Within HSE, the (010) surface plane of MnB₄ (space group #58) (10.7 Å film) (remark: doubtful) is found to have a work function of 5.80 eV.
Within GGA-PBEsol, KNaTeBr6 (space group P312) is found to have a formation energy from the elements of -1.09 eV/atom.
The (110) surface plane of D03 Ta₃W (6.9 Å film) was studied in optB88-vdW, where its work function equals 5.03 eV.
The (110) surface plane of Mg₂AuSn (space group #123) (9.2 Å film) was studied in HSE03+SOC (remark: doubtful: it includes the strain energy of another functional's geometry), where its surface energy σ equals 0.64 J m⁻².
The (010) surface of MgCd2Se3 (space group Imm2) (12.8 Å film) was studied in PBEsol+D3(BJ), where its ionization potential equals 6.01 eV.
The (100) surface plane of Ni₄Au₂Sn₇ (space group #12) (13.2 Å film) was studied in HSE, where its computed bandgap energy equals 0.00 eV.
Within SevenNet-l3i5+D3(BJ) (machine-learned potential), the point defect F(O) in SrRu₂O₆ (space group #162) (1 in 18) (remark: doubtful: the cells may differ in a second way, such as a distortion that only some of them made, so their differences needn't come from the stated change) is found to have a substitutional energy of -1.33 eV.
The point defect Ni(Zn) (site 1 of 2) in Mg₃Cd₂Zn₂O₇ (space group #8) (1 in 6) was studied in DD-RSH-CAM (remark: doubtful), where its computed maximum bandgap in the neighbourhood of the Fermi energy equals 3.739 eV.
Within DFT-LDA, the point defect Si(P) in CdGeP₂ chalcopyrite (6.25% Si) (remark: doubtful) is found to have a total magnetization of the cell of 0.330 Bohr magnetons and a maximum atom-resolved spin moment of 0.050 Bohr magnetons.
Co₄NiCu₂ (space group #166) was studied in GGA-PBEsol, where its lattice parameter a equals 2.462 Å, its lattice parameter c equals 42.54 Å, its theoretical density equals 9.404 g cm⁻³, its average nearest-neighbor distance equals 2.432 Å and its minimum nearest-neighbour distance equals 2.409 Å.
Within r²SCAN, a 2D slab of Pt₃TeSe₅ is found to have a lattice parameter a of 6.493 Å and a vertical height h between the lowest and highest atoms of 2.784 Å.
The neutral point defect V(Ga) (site 1 of 3) in Y₄CoGa₃ (space group #25) (32-atom cell, from the pure elements) was studied in DFT-LDA (remark: doubtful: it includes the strain energy of another functional's geometry), where its formation energy E_f equals 2.45 eV.
Mg substituting for Lu (site 2 of 2) in Lu2ZnO4 (space group C2/m) (1 in 8) was studied in GGA-PBEsol, where its substitutional energy equals 4.83 eV.
Within HSEsol, the point defect Ge(Al) in hcp Al (1.39% Ge) (remark: doubtful) is found to have a density of electronic states g(E) within roughly 0.4 eV on either side of the Fermi level of 0.427 states/eV per atom.
The (010) surface plane of Sr₂Ni₂Sn₂N (space group #12) (8.3 Å film) was studied in r2SCAN+rVV10, where its density of electronic states g(E) within roughly 0.2 eV on either side of the Fermi level equals 0.649 states/eV per atom.
Within HSE, ordered Ta₀.₅Nb₀.₅W₃ (space group #65) is found to have a density of electronic states g(E) within roughly 0.4 eV on either side of the Fermi level of 0.334 states/eV per atom.